We ran r²SCAN on Rh4CoSi2 [R-3m] and found that its C13 is 165.5 GPa, its C33 is 340.0 GPa, its C44 is 98.28 GPa, its largest atomic spin magnetic moment is 1.957 μ_B, its ν_VRH is 0.333 and its longitudinal sound velocity vl (polycrystalline) is 6.067 km/s.
When Cs4RbAuO2Te [P4/mmm, no. 123] is calculated with rSCAN (remark: doubtful), the harmonic mean of the directional hole effective masses is 1.855 m₀.
We ran r2SCAN+D3(BJ) on HfTiZr2S8 (hafnium titanium zirconium sulfide) [C2, no. 5] and found that its calculated band gap is 0.8 eV.
We ran EAM (force field) on the Co-Pt-Ni compound Co4PtNi4 [I4/mmm, no. 139] and found that its C44 is 104.3 GPa, its ν_VRH is 0.337, its longitudinal sound velocity vl (polycrystalline) is 5.030 km/s, its isotropic aggregate VS is 2.497 km/s and its Debye temperature from elastic constants is 372.3 K.
When La3Ni2N3P2 [I4/mmm] is calculated with PBEsol, the DOS within ~0.2 eV of EF is 0.310 states/eV per atom, the Hill shear modulus is 84.11 GPa, the Hill Young's modulus EH is 214.1 GPa, the C11 is 246.9 GPa, the C12 is 100.8 GPa and the C13 is 97.79 GPa.
When kotulskite (PdTe) [P63/mmc] (+2.25% shear strain between [1-100] and [0001]) is calculated with r²SCAN, the mean nearest-neighbor separation is 2.785 Å, the minimum first-shell coordination distance d_min of Te is 2.782 Å and the longest Te bond length in the first coordination shell is 2.838 Å.
We ran GFN1-xTB (tight binding) on Cu2MgCl4 (copper magnesium chloride) [Aem2, no. 39] (under 1.5 GPa) and found that its volume per atom is 21 Å3/atom.
We ran PBEsol on Zr3NbTi2Ge4 (zirconium niobium titanium germanide) [Amm2, no. 38] ((100) biaxial strain, ε = +0.8%) and found that its DOS within ~0.2 eV of EF is 0.824 states/eV per atom, its E_strain is 1.579 meV atom⁻¹ and its average in-plane normal stress (+ tensile, − compressive) is 1.856 GPa.
We ran r²SCAN on Ti4Ga2Sn5Ge (titanium gallium tin germanide) [Cm, no. 8] and found that its a is 7.738 Å, its unit-cell edge length b is 7.934 Å, its c-axis length is 7.728 Å, its density is 7.209 g/cc, its mean nearest-neighbor separation is 2.793 Å and its β (conventional cell) is 104.5 deg.
We ran PBEsol on spinel Ge3N4 ((110) biaxial strain, ε = -1.6%) and found that its volume per atom is 10 Å3/atom.
We ran r2SCAN+D4 on nitronium nitrate (N2O5) (under 0.5 GPa) (remark: doubtful) and found that its harmonic mean of the directional hole effective masses is 3.101 m₀.
When Ti4InSiN2 [P-6m2, no. 187] is calculated with PET-MAD-S 1.6 (machine-learned potential), the bulk modulus is 147 GPa.